Computed values

MACE-MPA-0 (machine-learned potential) gives BaMnPBi (I4/mmm) (-4.5% uniaxial strain along [001], other dimensions held) (remark: not the ground state) an elastic strain energy of 13.98 meV atom⁻¹ and a longitudinal stress in uniaxial tension (+) or compression (−) of -3.929 GPa.
DFT (PBEsol) predicts that Bi2RbCsF8 (P2/m, monoclinic) (-1% biaxial strain parallel to (010)) has an elastic strain energy of 0.897 meV atom⁻¹ and a mean in-plane stress σ_∥ (positive = tensile) of -0.740 GPa.
SevenNet-0+D3(BJ) (machine-learned potential) predicts that Ga8Te3Se3S2 (Cm, monoclinic) (+4.5% axial strain in the [010] direction) has an elastic strain energy of 8.114 meV atom⁻¹ and a longitudinal stress in uniaxial tension (+) or compression (−) of 2.149 GPa.
PET-OMat-S (machine-learned potential) predicts that ZnS (P63mc, hexagonal) (+2% biaxial strain parallel to (0001)) has an elastic strain energy of 7.264 meV atom⁻¹ and a mean in-plane stress σ_∥ (positive = tensile) of 2.799 GPa.
DFT (PBE) gives GaN (+1.5% equibiaxial strain in (0001), other strain components zero) an elastic strain energy of 6.412 meV atom⁻¹ and a mean in-plane stress σ_∥ (positive = tensile) of 5.726 GPa.
PET-OMat-S (machine-learned potential) gives CoFeB (Ima2, orthorhombic) (-1.5% biaxial strain parallel to (001)) an elastic strain energy of 5.491 meV atom⁻¹ and a mean in-plane stress σ_∥ (positive = tensile) of -6.627 GPa.
DFT (PBE) predicts that pre-perovskite PbTiO3 (I4/m) (-1.5% biaxial strain in the (001) plane) has an elastic strain energy of 2.106 meV atom⁻¹ and a mean in-plane stress σ_∥ (positive = tensile) of -1.254 GPa.
DFT-LDA gives WS2 (P63/mmc, hexagonal) (-1.2% biaxial strain parallel to (0001)) an elastic strain energy of 5.048 meV atom⁻¹ and a mean in-plane stress σ_∥ (positive = tensile) of -3.950 GPa.
SevenNet-l3i5 (machine-learned potential) gives Ta2ZrSi6 (C222, orthorhombic) (-2.4% equibiaxial strain in (010), other strain components zero) an elastic strain energy of 26.41 meV atom⁻¹ and a mean in-plane stress σ_∥ (positive = tensile) of -12.38 GPa.
DFT (PBE) gives AlGaIn2O6 (P-6m2, hexagonal) (+3% biaxial strain parallel to (11-20)) an elastic strain energy of 17.00 meV atom⁻¹ and a mean in-plane stress σ_∥ (positive = tensile) of 7.957 GPa.
vdW-DF-cx gives α-quartz SiO2 (-1.5% biaxial strain parallel to (0001)) an elastic strain energy of 1.745 meV atom⁻¹ and a mean in-plane stress σ_∥ (positive = tensile) of -1.605 GPa.
PET-MAD-S 1.6 (machine-learned potential) gives Ga5AsSb4 (R3m) (+1% biaxial strain in the (10-10) plane) an elastic strain energy of 1.899 meV atom⁻¹ and a mean in-plane stress σ_∥ (positive = tensile) of 1.067 GPa.
r2SCAN meta-GGA gives AlGaZnO4 (Imma, orthorhombic) (+4.5% biaxial strain parallel to (100)) an elastic strain energy of 48.52 meV atom⁻¹ and a mean in-plane stress σ_∥ (positive = tensile) of 16.68 GPa.
SevenNet-0 (machine-learned potential) gives WSi3C4 (P3m1, trigonal) (+2.25% biaxial strain parallel to (0001)) an elastic strain energy of 10.80 meV atom⁻¹ and a mean in-plane stress σ_∥ (positive = tensile) of 6.652 GPa.
vdW-DF-cx predicts that ordered Mg0.6Cd0.4O (I4/mmm, tetragonal) (-1.2% biaxial strain parallel to (100)) has an elastic strain energy of 2.880 meV atom⁻¹ and a mean in-plane stress σ_∥ (positive = tensile) of -3.406 GPa.
PET-OMat-S (machine-learned potential) predicts that BiCuOTe (P4/nmm, tetragonal) (+1% equibiaxial strain in (001), other strain components zero) has an elastic strain energy of 1.998 meV atom⁻¹ and a mean in-plane stress σ_∥ (positive = tensile) of 1.582 GPa.
DFT (PBEsol) gives ordered AgCl0.6I0.4 (Immm, orthorhombic) (+1% biaxial strain parallel to (001)) an elastic strain energy of 0.722 meV atom⁻¹ and a mean in-plane stress σ_∥ (positive = tensile) of 0.529 GPa.
PET-MAD-S 1.6+D3(BJ) (machine-learned potential) predicts that InTe (P63/mmc, hexagonal) (-3.6% equibiaxial strain in (0001), other strain components zero) has an elastic strain energy of 23.30 meV atom⁻¹ and a mean in-plane stress σ_∥ (positive = tensile) of -3.174 GPa.
MACE-MPA-0 (machine-learned potential) gives SnCr3O8 (C2/m, monoclinic) (+2.25% biaxial strain parallel to (001)) an elastic strain energy of 7.301 meV atom⁻¹ and a mean in-plane stress σ_∥ (positive = tensile) of 4.807 GPa.
PET-OMat-S (machine-learned potential) predicts that CuSiP2 (I-42d, tetragonal) (-1.2% biaxial strain parallel to (001)) has an elastic strain energy of 1.502 meV atom⁻¹ and a mean in-plane stress σ_∥ (positive = tensile) of -1.054 GPa.
PET-MAD-S 1.6 (machine-learned potential) gives Sn3CuAu2 (P63/mmc, hexagonal) (-2.25% equibiaxial strain in (0001), other strain components zero) an elastic strain energy of 12.86 meV atom⁻¹ and a mean in-plane stress σ_∥ (positive = tensile) of -4.479 GPa.
PET-OMat-S (machine-learned potential) gives NbTaAsP (Imm2, orthorhombic) (-0.8% axial strain in the [010] direction) an elastic strain energy of 0.654 meV atom⁻¹ and a longitudinal stress in uniaxial tension (+) or compression (−) of -1.560 GPa.
PET-OMat-S (machine-learned potential) gives MnP-type NiSi (Pnma, orthorhombic) (+1.12% [100]/[010] shear strain) an elastic strain energy of 0.554 meV atom⁻¹ and a shear stress component of 1.319 GPa.
DFT-LDA gives SnSi5 (P21/m, monoclinic) (+2% equibiaxial strain in (001), other strain components zero) an elastic strain energy of 10.50 meV atom⁻¹ and a mean in-plane stress σ_∥ (positive = tensile) of 3.750 GPa.
SevenNet-0 (machine-learned potential) gives VRuO4 (Cmmm, orthorhombic) (-0.5% biaxial strain parallel to (001)) (remark: doubtful: it relaxed to a cell whose proportions differ from the given one's by over 8%) an elastic strain energy of 0.345 meV atom⁻¹ and a mean in-plane stress σ_∥ (positive = tensile) of -1.039 GPa.
PET-OMat-S (machine-learned potential) predicts that MnTe (P63/mmc) (-1.2% biaxial strain in the (0001) plane) (remark: doubtful: it relaxed to a cell whose proportions differ from the given one's by over 8%) has an elastic strain energy of 1.308 meV atom⁻¹ and a mean in-plane stress σ_∥ (positive = tensile) of -0.560 GPa.
PET-OMAD-S (machine-learned potential) predicts that Al2GaInO6 (R3, rhombohedral) (-1% axial strain in the [0001] direction) has an elastic strain energy of 0.813 meV atom⁻¹ and a longitudinal stress in uniaxial tension (+) or compression (−) of -2.789 GPa.
PET-MAD-S 1.6 (machine-learned potential) gives Mo3W2Ta (Pm, monoclinic) (-0.75% axial strain in the [100] direction) an elastic strain energy of 0.736 meV atom⁻¹ and a longitudinal stress in uniaxial tension (+) or compression (−) of -1.972 GPa.
PET-MAD-S 1.6+D3(BJ) (machine-learned potential) gives PtZrS4 (P2/m, monoclinic) (+3% axial strain in the [010] direction) an elastic strain energy of 8.522 meV atom⁻¹ and a longitudinal stress in uniaxial tension (+) or compression (−) of 4.387 GPa.
r2SCAN meta-GGA gives Ge9SnSi2 (Cm, monoclinic) (+4.5% axial strain in the [010] direction) an elastic strain energy of 17.72 meV atom⁻¹ and a longitudinal stress in uniaxial tension (+) or compression (−) of 5.462 GPa.
DFT (PBEsol) predicts that Sn3SeTe2 (C2/m, monoclinic) (-0.8% axial strain in the [010] direction) has an elastic strain energy of 0.320 meV atom⁻¹ and a longitudinal stress in uniaxial tension (+) or compression (−) of -0.428 GPa.
DFT (PBEsol) gives ordered In0.5Al0.5N (P3m1, trigonal) (+2% equibiaxial strain in (10-10), other strain components zero) an elastic strain energy of 11.96 meV atom⁻¹ and a mean in-plane stress σ_∥ (positive = tensile) of 7.247 GPa.